{"formula": "tetragonal lanthanum palladium nickel arsenide La2PdNi3As4", "sg": "P-4m2", "case": "neutral antisite Pd on the Ni sublattice (4-fold site), periodic cell with 30 atoms", "xc": "r2SCAN+rVV10", "D(E) averaged from about 0.4 eV below to about 0.4 eV above E_F [states/eV per atom]": 0.442}
{"formula": "cubic copper silicide Cu7Si", "sg": "Fm-3m", "xc": "HSE06", "D(E) averaged from about 0.4 eV below to about 0.4 eV above E_F [states/eV per atom]": 0.187}
{"formula": "SnSi3", "sg": "P3m1", "case": "Sb substituting for Si (site 3 of 9), 1 in 27", "xc": "r2SCAN", "D(E) averaged from about 0.4 eV below to about 0.4 eV above E_F [states/eV per atom]": 0.175}
{"formula": "tetragonal intermetallic Rh2PtAl", "sg": "I-4m2", "case": "Ge substituting for Al, 1 out of 8", "xc": "r2SCAN", "D(E) averaged from about 0.4 eV below to about 0.4 eV above E_F [states/eV per atom]": 0.977}
{"formula": "tetragonal plutonium copper silicide PuCu2Si2", "sg": "I4/mmm", "xc": "HSE03", "remark": "not the ground state", "D(E) averaged from about 0.4 eV below to about 0.4 eV above E_F [states/eV per atom]": 0.220, "spin polarisation in the vicinity of the Fermi level [%]": 6.73, "largest atomic spin magnetic moment [μ_B]": 4.752}
{"formula": "orthorhombic intermetallic TiW5PtAl", "sg": "Pmm2", "xc": "rev-vdW-DF2", "D(E) averaged from about 0.4 eV below to about 0.4 eV above E_F [states/eV per atom]": 0.888}
{"formula": "hexagonal intermetallic LaPt6Ga4", "sg": "P-6m2", "case": "Hg substituting for Ga (9-fold site), 1 out of 12", "xc": "HSE06", "D(E) averaged from about 0.4 eV below to about 0.4 eV above E_F [states/eV per atom]": 0.344}
{"formula": "triclinic Cu2C3S3", "sg": "P-1", "case": "Ru substituting for Cu (site 2 of 3), dopant: Ru, 12.5%", "xc": "HSE06", "D(E) averaged from about 0.4 eV below to about 0.4 eV above E_F [states/eV per atom]": 0.186}
{"formula": "tetragonal ordered Mg0.5Zn0.5Pd", "sg": "I4/mmm", "case": "neutral vacancy on the Zn sublattice, periodic cell with 32 atoms", "xc": "PBEsol", "D(E) averaged from about 0.4 eV below to about 0.4 eV above E_F [states/eV per atom]": 0.245}
{"formula": "LaScNi2Ga2", "sg": "P-3m1", "case": "neutral Ga-on-Sc antisite, 24-atom cell", "xc": "HSE03", "D(E) averaged from about 0.4 eV below to about 0.4 eV above E_F [states/eV per atom]": 0.564}
{"formula": "Fe2RhPd", "sg": "P4/mmm", "xc": "r2SCAN", "D(E) averaged from about 0.4 eV below to about 0.4 eV above E_F [states/eV per atom]": 0.614, "largest atomic spin magnetic moment [μ_B]": 3.384}
{"formula": "trigonal AuSb4Te7", "sg": "P-3m1", "case": "Bi substituting for Sb (site 2 of 2), 1 out of 12", "xc": "r2SCAN+rVV10", "D(E) averaged from about 0.4 eV below to about 0.4 eV above E_F [states/eV per atom]": 0.305}
{"formula": "La2Rh3Al", "sg": "R-3m", "case": "neutral La-on-Al antisite, 24-atom cell", "xc": "MS-B86bl", "D(E) averaged from about 0.4 eV below to about 0.4 eV above E_F [states/eV per atom]": 0.503}
{"formula": "hexagonal intermetallic Ru3Rh", "sg": "P6_3/mmc", "xc": "HSE06", "D(E) averaged from about 0.4 eV below to about 0.4 eV above E_F [states/eV per atom]": 0.692}
{"formula": "Ca2TiPt3Si4", "sg": "P-4m2", "case": "neutral Si interstitial, 30-atom cell", "xc": "r2SCAN", "D(E) averaged from about 0.4 eV below to about 0.4 eV above E_F [states/eV per atom]": 0.435}
{"formula": "tetragonal rhodium silver selenide Rh2AgSe4", "sg": "I4_1/amd", "xc": "PBEsol", "D(E) averaged from about 0.4 eV below to about 0.4 eV above E_F [states/eV per atom]": 0.484}
{"formula": "orthorhombic iron cobalt silicide FeCoSi", "sg": "Pnma", "case": "Al substituting for Si, 1 out of 8", "xc": "HSE06", "D(E) averaged from about 0.4 eV below to about 0.4 eV above E_F [states/eV per atom]": 0.239, "spin polarisation in the vicinity of the Fermi level [%]": -16.01, "net spin magnetisation per cell [μ_B]": 33.06, "largest atomic spin magnetic moment [μ_B]": 3.057}
{"formula": "Nb5Pd2", "sg": "I4/mmm", "case": "neutral Pd-on-Nb antisite (next to 9 Nb and 5 Pd), 35-atom cell", "xc": "HSE06", "D(E) averaged from about 0.4 eV below to about 0.4 eV above E_F [states/eV per atom]": 0.735}
{"formula": "rhombohedral intermetallic Au6CuIn3", "sg": "R-3", "xc": "r2SCAN", "D(E) averaged from about 0.4 eV below to about 0.4 eV above E_F [states/eV per atom]": 0.297}
{"formula": "monoclinic intermetallic Mo3Al8", "sg": "C2/m", "xc": "optB88-vdW", "D(E) averaged from about 0.4 eV below to about 0.4 eV above E_F [states/eV per atom]": 0.190}
{"formula": "monoclinic Y6ZnTe3S2", "sg": "C2/m", "case": "Se substituting for S, 1 out of 6", "xc": "LDA", "D(E) averaged from about 0.4 eV below to about 0.4 eV above E_F [states/eV per atom]": 0.447}
{"formula": "Ba4SrB3N6", "sg": "Im-3m", "case": "neutral N vacancy, 28-atom cell", "xc": "LDA", "D(E) averaged from about 0.4 eV below to about 0.4 eV above E_F [states/eV per atom]": 0.433}
{"formula": "CV2", "sg": "P-3m1", "case": "Br substituting for C, 1 in 9", "xc": "LDA", "D(E) averaged from about 0.4 eV below to about 0.4 eV above E_F [states/eV per atom]": 0.737}
{"formula": "Ba8Au2AgP", "sg": "P2/m", "case": "neutral Au vacancy, 24-atom cell", "xc": "TM", "D(E) averaged from about 0.4 eV below to about 0.4 eV above E_F [states/eV per atom]": 1.056}